First-principles data

r2SCAN gives TiNbGaC (P-3m1) a share of the equilibrium shape on {0001} of 11.2 %.

r2SCAN gives FeZr6Te2 (P-62m, hexagonal) a volume of 21.4 Å³ per atom.

HSE06 gives V8Ti3CrO28 (R-3, rhombohedral) a computed least direct gap of 2.22 eV.

DD-RSH-CAM with spin-orbit coupling predicts that HgK6Se4 (P6_3mc, hexagonal) has a computed band gap of 3.19 eV.

HSE06 predicts that melilite-type MnBa2Si2O7 has a volume of 15.7 Å³ per atom.

r2SCAN predicts that CoTa2 (I4/mcm, tetragonal) has a density of 15.19 g/cm³, an energy above competing phases of -52 meV/atom and a states at Fermi level of 0.80 per eV per atom.

HSE06 predicts that orthorhombic Ca3AsN has a computed least direct gap of 1.70 eV and a computed band gap with spin-orbit coupling of 1.66 eV.

r2SCAN+rVV10 gives YInSe3 (Cmc21) a density of 5.01 g/cm³, an energy above competing phases of 25 meV/atom and a cohesive energy of 4.43 eV/atom.

r2SCAN+rVV10, against HSE06's band edges predicts that interstitial Na in AgMg2AlTe4 (I-42m) has a defect's donor level, below the conduction-band bottom of 0.39 eV, a defect's acceptor level, above the valence-band top of 2.29 eV and a defect's deepest level, from the nearer band edge of 0.39 eV.

r2SCAN gives a RhCd7Hg8O16(130) slab (C2/m, monoclinic) a surface energy of 0.53 J/m².

r2SCAN+U gives a V2MnO5(010) slab (Cmcm, orthorhombic) an adsorption energy of H on an anion of -0.38 eV.

r2SCAN predicts that a neutral O vacancy in GaIr2O6 (P-421m) (O-rich) has a formation energy of 2.54 eV.

r2SCAN predicts that Ga3CdSr (I-4m2, tetragonal) has a computed band gap of 0.00 eV.

r2SCAN gives Co3Hf2Si4 (Pbcn, orthorhombic) a density of 9.17 g/cm³, an energy above competing phases of -1 meV/atom, a cohesive energy of 5.76 eV/atom and a states at Fermi level of 0.50 per eV per atom.

PBEsol gives an IrHfGe(100) slab (Pnma, orthorhombic) a surface energy of 2.21 J/m².

HSE06 predicts that CuY2Te (Cmcm, orthorhombic) has a formation energy of -0.86 eV per atom.

evGW0 predicts that Au2SiO3 (P2_12_12_1, orthorhombic) has a computed band gap of 2.13 eV.

r2SCAN predicts that the (102) surface of Ag2BeSnS4 (I-42m) has a surface energy of 0.48 J/m².

r2SCAN gives an Ag3AsSe4(001) slab (I-42m, tetragonal) a surface energy of 0.22 J/m².

r2SCAN predicts that Zn6MnLi (P4/mmm, tetragonal) has a largest atomic moment of 3.58 μB, a magnetisation of 0.00 T, a size of the spin polarisation at Fermi level of 0.00 % and a lead of parallel spins over the best other order of -23 meV per magnetic atom.

RPBE gives a Cu2Ni5V(001) slab (I4/mmm, tetragonal) (no spin) a surface energy of 1.45 J/m².

r2SCAN+rVV10 predicts that Ho5CoSb2 (Pnma) has a bulk modulus of 67 GPa.

r2SCAN predicts that the neutral vanadium vacancy in AlIrV6 (Pm-3, cubic) has a change of the net moment by a vacancy of 1.07 μB.

r2SCAN, against HSE06's band edges predicts that a chlorine interstitial in In4ZnP4S (R3m, rhombohedral) has a defect's donor level, below the conduction-band bottom of 1.17 eV, a defect's acceptor level, above the valence-band top of 0.17 eV and a defect's deepest level, from the nearer band edge of 0.17 eV.